Calculated properties

HSE predicts that an interstitial Co atom in θ-Al2O3 (most stable configuration on the diffusion path) (remark: a rival form or path lies close; not checked against measurements) has a relaxation volume (charge 0) of 11.8 Å³.

r²SCAN gives Mn at the Ga position adjacent to F at the N position in α-GaN (most stable geometry for each charge state) (remark: not checked against measurements) a relaxation volume (charge +2, Fermi level at the valence band top) of 7.6 Å³, a relaxation volume (charge +2, Fermi level at the conduction band bottom) of 19.0 Å³, a slope of the formation energy with tensile biaxial strain in the (001) plane (charge +2, Fermi level at the valence band top) of -272 meV/%, a slope of the formation energy with tensile strain under uniaxial stress along [100] (charge +2, Fermi level at the valence band top, minimum over orientations) of -111 meV/% and a slope of the formation energy with tensile strain under uniaxial stress along [100] (charge +2, Fermi level at the valence band top, maximum over orientations) of -82 meV/%.

r²SCAN gives an interstitial Na atom adjacent to C at the O position in alpha-quartz SiO2 (space group P3221) (most stable geometry for each charge state) (remark: not checked against measurements) a relaxation volume (charge -1, Fermi level at the valence band top) of 26.5 Å³, a relaxation volume (charge -1, Fermi level at the conduction band bottom) of 11.6 Å³, a slope of the formation energy with tensile biaxial strain in the (001) plane (charge -1, Fermi level at the valence band top) of -110 meV/%, a slope of the formation energy with tensile strain under uniaxial stress along [100] (charge -1, Fermi level at the valence band top, minimum over orientations) of -65 meV/% and a slope of the formation energy with tensile strain under uniaxial stress along [100] (charge -1, Fermi level at the valence band top, maximum over orientations) of -24 meV/%.

GGA-PBEsol predicts that an interstitial Mo atom in cubic GaAs (most stable configuration on the diffusion path) (remark: the same calculation in r2SCAN missed its lab check) has a relaxation volume (charge 0) of 6.1 Å³.

HSEsol gives Y at the Hf position adjacent to F at the O position in hafnon (HfSiO4) (most stable geometry for each charge state) (remark: not checked against measurements) a relaxation volume (charge 0) of 8.3 Å³, a slope of the formation energy with tensile biaxial strain in the (001) plane (charge 0) of -159 meV/%, a slope of the formation energy with tensile strain under uniaxial stress along [100] (charge 0, minimum over orientations) of -90 meV/% and a slope of the formation energy with tensile strain under uniaxial stress along [100] (charge 0, maximum over orientations) of -60 meV/%.

DD-r²SCAN predicts that Ga at the P position in ZB InP (most stable geometry for each charge state) (remark: the spin is unsure) has a relaxation volume (charge 0) of 9.6 Å³, a slope of the formation energy with tensile biaxial strain in the (001) plane (charge 0, minimum over orientations) of -64 meV/%, a slope of the formation energy with tensile biaxial strain in the (001) plane (charge 0, maximum over orientations) of -26 meV/%, a slope of the formation energy with tensile strain under uniaxial stress along [110] (charge 0, minimum over orientations) of -60 meV/% and a slope of the formation energy with tensile strain under uniaxial stress along [110] (charge 0, maximum over orientations) of -3 meV/%.

r²SCAN predicts that a silicon–carbon divacancy in 4H-SiC (space group P63mc) (most stable geometry for each charge state) (remark: the spin is unsure; not checked against measurements) has a relaxation volume (charge 0) of -1.0 Å³, a slope of the formation energy with tensile biaxial strain in the (001) plane (charge 0) of 3 meV/%, a slope of the formation energy with tensile strain under uniaxial stress along [100] (charge 0, minimum over orientations) of -24 meV/% and a slope of the formation energy with tensile strain under uniaxial stress along [100] (charge 0, maximum over orientations) of 52 meV/%.

DD-r²SCAN predicts that La on Hf's site next to Y on Hf's site in HfZrO4 (space group Pc) (an ordered alloy, in its lowest form at each charge) (remark: not checked against measurements) has a relaxation volume (charge 0) of 20.1 Å³, a slope of the formation energy with tensile biaxial strain in the (001) plane (charge 0) of -352 meV/% and a slope of the formation energy with tensile strain under uniaxial stress along [100] (charge 0) of -132 meV/%.

r²SCAN predicts that Au on Sn's site in rutile SnO2 (space group P42/mnm) (in its lowest form at each charge) (remark: not checked against measurements) has a relaxation volume (charge +1, Fermi level at the valence band top) of -3.1 Å³, a relaxation volume (charge +1, Fermi level at the conduction band bottom) of 5.4 Å³, a slope of the formation energy with tensile biaxial strain in the (001) plane (charge +1, Fermi level at the valence band top) of 73 meV/% and a slope of the formation energy with tensile strain under uniaxial stress along [100] (charge +1, Fermi level at the valence band top) of 15 meV/%.

r²SCAN gives Ti at the Hf position adjacent to Sr at the Hf position in monoclinic HfO2 (most stable geometry for each charge state) (remark: the pair may not be bound; not checked against measurements) a relaxation volume (charge -3, Fermi level at the valence band top) of 16.4 Å³ and a relaxation volume (charge -3, Fermi level at the conduction band bottom) of 13.8 Å³.

DD-r²SCAN gives Hf on Al's site next to Sc on Al's site in wurtzite AlN (space group P63mc) (in its lowest form at each charge) (remark: not checked against measurements) a relaxation volume (charge -1, Fermi level at the valence band top) of 17.2 Å³, a relaxation volume (charge -1, Fermi level at the conduction band bottom) of 10.2 Å³, a slope of the formation energy with tensile biaxial strain in the (001) plane (charge -1, Fermi level at the valence band top) of -614 meV/%, a slope of the formation energy with tensile strain under uniaxial stress along [100] (charge -1, Fermi level at the valence band top, minimum over orientations) of -220 meV/% and a slope of the formation energy with tensile strain under uniaxial stress along [100] (charge -1, Fermi level at the valence band top, maximum over orientations) of -218 meV/%.

r²SCAN gives Si at the Zr position adjacent to Mg at the Zr position in m-ZrO2 (most stable geometry for each charge state) (remark: not checked against measurements) a relaxation volume (charge -2, Fermi level at the valence band top) of 3.8 Å³, a relaxation volume (charge -2, Fermi level at the conduction band bottom) of 3.6 Å³, a slope of the formation energy with tensile biaxial strain in the (001) plane (charge -2, Fermi level at the valence band top) of 113 meV/% and a slope of the formation energy with tensile strain under uniaxial stress along [100] (charge -2, Fermi level at the valence band top) of -48 meV/%.

r²SCAN predicts that O on P's site next to Zn on Ga's site in zinc-blende GaP (space group F-43m) (in its lowest form at each charge) (remark: not checked against measurements) has a relaxation volume (charge 0) of -12.6 Å³, a slope of the formation energy with tensile biaxial strain in the (001) plane (charge 0) of 80 meV/%, a slope of the formation energy with tensile strain under uniaxial stress along [110] (charge 0, minimum over orientations) of 14 meV/% and a slope of the formation energy with tensile strain under uniaxial stress along [110] (charge 0, maximum over orientations) of 64 meV/%.